When Ru replacing In (RuIn) in chalcopyrite CuInS2 (#122) (substituted fraction x = 1/8) is calculated with r2SCAN+D3(BJ), the theoretical electronic gap between occupied and empty levels is 0.000 eV.
When Rh replacing Mg (RhMg) in zinc-blende MgSe (with 3.7% rhodium) is calculated with PBEsol, the theoretical electronic gap between occupied and empty levels is 0.578 eV.
When a neutral Cd vacancy in cubic CdO2 (Pa-3) (24-atom cell) is calculated with DSH, the theoretical electronic gap between occupied and empty levels is 0.000 eV.
We ran AM05 on a neutral vacant N site (VN) (site 6 of 6) in trigonal GaAl5N6 (#156) (48-site supercell) and found that its theoretical electronic gap between occupied and empty levels is 0.000 eV.
We ran LDA on Ga substituting for Ge (site 4 of 9) in SnGe9Si2 (Cm) (1 in 27) and found that its theoretical electronic gap between occupied and empty levels is 0.000 eV.
We ran HSE06 on W substituting for La in rhombohedral LaAlO3 (R-3c) (1 in 8) and found that its theoretical electronic gap between occupied and empty levels is 3.218 eV, its M_tot per cell is 3 μB and its maximum local spin moment is 1.709 μB.
We ran HSE06 on Co replacing Al (CoAl) in chalcopyrite AgAlSe2 (with 6.25% cobalt) and found that its theoretical electronic gap between occupied and empty levels is 1.396 eV, its M_tot per cell is 4 μB and its maximum local spin moment is 2.722 μB.
When Ti replacing Zr (TiZr) in orthorhombic ZrPdGe (#62) (with 12.5% titanium) is calculated with r2SCAN+rVV10, the theoretical electronic gap between occupied and empty levels is 0.000 eV.
We ran CAM-B3LYP on Ag replacing Ge (AgGe) in rhombohedral K2MnGeF6 (#148) (substituted fraction x = 1/4) (remark: doubtful: the cell's symmetry or starting geometry may have kept it from a lower structure) and found that its theoretical electronic gap between occupied and empty levels is 0.000 eV.
We ran HSE06 on a neutral vacant O site (VO) (site 4 of 10) in monoclinic K2Cr3O10 (#14) (60-site supercell) and found that its theoretical electronic gap between occupied and empty levels is 1.805 eV, its M_tot per cell is 2 μB and its maximum local spin moment is 0.865 μB.
We ran optB88-vdW on N replacing P (NP) (next to 4 In) in orthorhombic In7AlP2As6 (#25) (substituted fraction x = 1/4) and found that its theoretical electronic gap between occupied and empty levels is 0.021 eV.
We ran MS2 on Cu substituting for Sb in rhombohedral Sb2Te3 (R-3m) (25% Cu) and found that its theoretical electronic gap between occupied and empty levels is 0.000 eV.
When Ta replacing Cu (TaCu) in 2H-CuAlO2 (with 25% tantalum) is calculated with r2SCAN0, the theoretical electronic gap between occupied and empty levels is 0.000 eV, the M_tot per cell is 0.056 μB and the maximum local spin moment is 0.035 μB.
We ran DD-r2SCANH on a neutral vacant Se site (VSe) in orthorhombic Rb3TaS2Se2 (#42) (32-site supercell) and found that its theoretical electronic gap between occupied and empty levels is 2.398 eV.
We ran r2SCAN+rVV10 on Bi replacing Te (BiTe) in chalcopyrite AgInTe2 (substituted fraction x = 1/16) and found that its theoretical electronic gap between occupied and empty levels is 0.117 eV.
We ran PBE0 on a neutral vacant Cl site (VCl) (1-fold site) in triclinic LiCl2 (#2) (24-site supercell) and found that its theoretical electronic gap between occupied and empty levels is 3.391 eV, its M_tot per cell is 1 μB and its maximum local spin moment is 0.497 μB.
We ran PBEsol on a neutral In antisite on the Sb site (InSb) (site 1 of 4) in monoclinic In5AlAs2Sb4 (#6) (24-site supercell) and found that its theoretical electronic gap between occupied and empty levels is 0.000 eV.
We ran r2SCAN on a neutral vacant As site (VAs) (site 2 of 3) in monoclinic In2Ga4As5Sb (#5) (24-site supercell) and found that its theoretical electronic gap between occupied and empty levels is 0.000 eV.
When Ge substituting for Sb (site 2 of 3) in Ga5Al2P4Sb3 (Cm) (1 in 9) is calculated with HSE06, the theoretical electronic gap between occupied and empty levels is 0.000 eV.
When Au substituting for In in AgInSe2 (R-3m) (1 in 7) is calculated with r2SCAN+rVV10, the theoretical electronic gap between occupied and empty levels is 0.178 eV.
We ran HSE06 on Ni substituting for Pt in PtN2O2 (R-3m) (1 in 7) and found that its theoretical electronic gap between occupied and empty levels is 2.046 eV.
When Ta replacing Ti (TaTi) in perovskite CaTiO3 (#62) (substituted fraction x = 1/8) is calculated with RS-DDH (remark: doubtful: the run may have ended in a false, metastable or unconverged electronic or spin state), the theoretical electronic gap between occupied and empty levels is 0.000 eV.
We ran BLYP+D3(BJ) on a neutral As antisite on the N site (AsN) in monoclinic In4NP2As (#6) (32-site supercell) and found that its theoretical electronic gap between occupied and empty levels is 0.000 eV.
When Br replacing S (BrS) (site 1 of 3) in triclinic TeS (#1) (with 16.7% bromine) is calculated with HSE06+D3(BJ), the theoretical electronic gap between occupied and empty levels is 0.000 eV.
We ran HISS on monoclinic In6GaAs2Sb5 (#8) and found that its theoretical electronic gap between occupied and empty levels is 0.000 eV.
When N replacing O (NO) (site 1 of 3) in orthorhombic FeSeO4 (#31) (with 3.12% nitrogen) is calculated with HISS (remark: not the ground state), the theoretical electronic gap between occupied and empty levels is 3.275 eV, the M_tot per cell is 33 μB and the maximum local spin moment is 3.966 μB.
When Zn replacing In (ZnIn) (next to 1 As and 3 Sb) in rhombohedral InAlAsSb (#160) (substituted fraction x = 1/8) is calculated with PBEsol (remark: doubtful: the moment doesn't fit the electron count, so bands are partly filled on this k-mesh), the theoretical electronic gap between occupied and empty levels is 0.000 eV.
When Fe replacing Pb (FePb) in plattnerite (PbO2) (substituted fraction x = 1/8) is calculated with HSE06 (remark: doubtful: the moment doesn't fit the electron count, so bands are partly filled on this k-mesh), the theoretical electronic gap between occupied and empty levels is 0.000 eV, the M_tot per cell is 3.75 μB and the maximum local spin moment is 3.526 μB.
When Ir replacing Si (IrSi) in beta-cristobalite SiO2 (#122) (substituted fraction x = 1/16) is calculated with evGW@r2SCAN, the theoretical electronic gap between occupied and empty levels is 5.637 eV.
We ran r2SCAN on triclinic InAl3B2As6 (#1) and found that its theoretical electronic gap between occupied and empty levels is 0.189 eV.
We ran r2SCAN+SOC on a neutral vacant Sb site (VSb) (site 4 of 4) in monoclinic GaAl3Sb4 (#9) (32-site supercell) and found that its theoretical electronic gap between occupied and empty levels is 0.000 eV.
When Ca replacing Mg (CaMg) in tetragonal MgNi2O4 (#141) (substituted fraction x = 1/4) is calculated with r2SCAN, the theoretical electronic gap between occupied and empty levels is 0.047 eV.